Calculated properties

| Formula | Case | Theory | Length of the new Si-Cl bond in the product (shorter of two) [Å] | Length of the new Si-Cl bond in the product (longer of two) [Å] |
|---|---|---|---|---|
| H-terminated Si(100)-(2×1), one H per dimer atom | etch step (*Si)2(*SiH)SiCl + Cl2(g) → (*Si)(*SiH)SiCl2 + *SiCl (Cl2 breaking the Si-Si back bond), 1.18 nm² supercell | r2SCAN+rVV10 | 2.10 | 2.15 |